Computed values

Task: estimate the r²SCAN result for the (001) facet of orthorhombic Sc₂S₃ (scandium sesquisulfide) (space group Fddd) (16.4 Å thick film).
Answer: E_surf 0.6 J/m2

Q: What does PET-OMat-S (machine-learned potential) give for monoclinic Y₃LuSi₄ (space group Cm)?
A: The bulk modulus B is 88 GPa.

Task: estimate the r²SCAN result for the monoclinic Au₂Ga₅(001) surface (space group C2/c) (12.3 Å thick film).
Answer: DOS within ~0.2 eV of EF 0.318 states/eV per atom

Q: What does vdW-DF-cx give for a sheet of PbClI (space group P3m1) (2 layers) (remark: doubtful)?
A: The electron affinity is 3.5 eV.

Q: What does HSE06 give for a (112̄0)-oriented film of BaMoF₆ (thickness t ≈ 11 Å (ordered-cell indices), Br substitution at the outermost F sites)?
A: The net spin moment is 0.2 μ_B/atom.

Task: estimate the r²SCAN result for a neutral vacancy on the Pd sublattice (V_Pd) in monoclinic CaPdIn₄ (space group P2₁/m) (pure-element reservoirs, 24-atom supercell).
Answer: formation enthalpy 1.7 eV

Q: What does PBEsol give for a (110)-oriented film of TiMnIrZn (roughly 8 Å in thickness, outermost Ti sites occupied by Zr)?
A: The net spin moment is 0.6 μ_B/atom.

Task: estimate the SevenNet-l3i5 (machine-learned potential) result for AgAuO3 (space group Cc).
Answer: volume per atom 14 A^3/atom